Computed values

formula & case & method & remark & O 1s XPS binding energy shift (initial-state approximation) referenced to the mean of all O sites in the defect-free film [eV] & O 1s BE shift (initial state only, same atom, defective minus pristine) [eV] \\
\hline
amorphous Ga-Zn mixed oxide with a molar Ga-to-Zn ratio of 2:1 & O atom (bonded to 3 Ga and 1 Zn; 2.88 Å from the defect) at an O vacancy (charge 0; the missing O was bonded to 2 Ga and 2 Zn; nearest metals Ga at 1.6 Å, Ga at 1.8 Å, Zn at 2.5 Å, Zn at 2.6 Å and Zn at 2.8 Å) & r2SCAN meta-GGA & not checked against measurements; a learned potential made the glass; with the core hole its sign may differ & 0.23 & 0.01 \\
amorphous In-Ga mixed oxide with a molar In-to-Ga ratio of 1:2 & O atom (bonded to 1 In and 2 Ga; 2.87 Å from the defect) at an O vacancy (charge 0; the missing O was bonded to 3 Ga; nearest metals Ga at 1.5 Å, Ga at 1.5 Å, Ga at 2.4 Å, Ga at 3.0 Å and Ga at 3.0 Å) & r2SCAN meta-GGA & not checked against measurements; a learned potential made the glass; with the core hole its sign may differ & -0.24 & -0.07 \\